rev-vdW-DF2 gives cyclo[C(CHCH₂)CHCHCHCH]* + * → cyclo[C(CHCH)CHCHCHCH]* + H* over Mo(110) (remark: this method missed its lab check) an activation barrier relative to the adsorbed reactant of 0.72 eV.

RPBE//rev-vdW-DF2 predicts that the reaction Al(acac)* → Al* + acac* on Co(0001) (acac: acetylacetonate) (remark: the barrier may be far too high, as the path may not begin at the reactant's lowest pose) has an activation barrier relative to the adsorbed reactant of 2.86 eV.

optB88-vdW//rev-vdW-DF2 predicts that Rh(211): RhO(acac)* -> RhO* + acac* (acac: acetylacetonate) (remark: the same calculation in rev-vdW-DF2 missed its lab check) has an activation barrier relative to the adsorbed reactant of 0.31 eV.

RPBE//rev-vdW-DF2 gives the reaction Ti(CH3)(Cp)* → Ti(Cp)* + CH3* on Si-terminated C49-TiSi2(021) (axes a < c < b) an activation barrier relative to the adsorbed reactant of 0.25 eV.

r2SCAN+rVV10//rev-vdW-DF2 predicts that the reaction SiH3CH2CHCH2* → SiH2CH2CHCH2* + H* on Si-terminated MnP-type RhSi(011) (axes b < a < c) (remark: the same calculation in rev-vdW-DF2 missed its lab check; it probably has a faster way to split; the saddle is mainly another motion than the bond's breaking) has an activation barrier relative to the adsorbed reactant of 0.12 eV and an E_TS − E(gas-phase reactant) of -1.06 eV.

rev-vdW-DF2 predicts that splitting of CHCO* into co-products CH* and CO* on the (110) face of tungsten (remark: this method missed its lab check) has an activation barrier relative to the adsorbed reactant of 0.82 eV.

RPBE//rev-vdW-DF2 predicts that scission of surface-bound COOH into surface-bound CO and OH on the Al/Co termination of CoAl(110) has an activation barrier relative to the adsorbed reactant of 0.49 eV.

optB88-vdW//rev-vdW-DF2 gives Al(Me-amd)(CH₃)* → Al(Me-amd)* + CH₃* on the Al/Rh-terminated RhAl(110) surface (Me-amd: N,N'-dimethylacetamidinate) (remark: the same calculation in rev-vdW-DF2 missed its lab check) an activation barrier relative to the adsorbed reactant of 0.81 eV.